{"formula": "a 5-atom Pt cluster on Ti(0001)", "case": "lowest flat-lying form", "xc": "DFT (PBEsol)", "remark": "the program warned about an electronic state; the slab's magnetism may be an artefact", "shortest Pt-Pt distance in the cluster [Å]": 2.64, "minimum distance to surface Ti atoms [Å]": 2.37, "Hirshfeld net spin population N↑ − N↓ of the cluster [μ_B]": 0.0, "cluster–support adhesion energy, E_adh (gas-phase cluster fixed in the adsorbed geometry as reference, positive for binding) [eV]": 28.24}
{"formula": "a shorted capacitor of polar (Pca21) Hf0.5Zr0.5O2 (111) between Ru(0001) electrodes", "case": "6 cation planes thick, ordered alloy, hcp Ru strained to fit the film, abrupt single-domain model, polarization counted from cubic fluorite, with Al in place of all the outermost cations and 1/2 O removed for each outermost cation at its top interface, polarized away from the top interface", "xc": "TASK on r2SCAN+rVV10 geometries", "remark": "the same calculation in HSE06 missed its lab check", "Schottky barrier for electrons ΦBn (P away from the contact) [eV]": 2.32, "electron barrier height for polarization directed toward the interface [eV]": 2.36, "hole barrier height for polarization directed away from the interface [eV]": 2.98, "Φp (P pointing toward the interface) [eV]": 2.93}
{"formula": "gas-phase electron-impact dissociative ionization Al(NH₂) + e⁻ → Al⁺ + NH₂ + 2e⁻", "xc": "ωB97M-V//ωB97X-D3(BJ)", "remark": "not checked against measurements", "0 K thermochemical threshold energy [eV]": 10.09}
{"formula": "InGaZnO₄ (amorphous, low density, 5.53 g/cm³)", "case": "O atom (bonded to 2 In and 1 Ga; 3.55 Å from the defect) at an O vacancy holding one H (charge +1; as H on metal; the missing O was bonded to 4 In; nearest metals In at 2.2 Å, In at 2.3 Å, In at 2.5 Å, In at 2.5 Å and Ga at 3.5 Å)", "xc": "DFT (r2SCAN)", "remark": "not checked against measurements; a learned potential made the glass; without the cell's charged background, about 0.2 eV higher per unit of positive charge; with the core hole its sign may differ", "initial-state O 1s core-level shift (CLS) from the mean O binding energy in the defect-free film [eV]": 0.50, "initial-state O 1s core-level binding energy shift relative to the same atom in the defect-free structure [eV]": 0.11}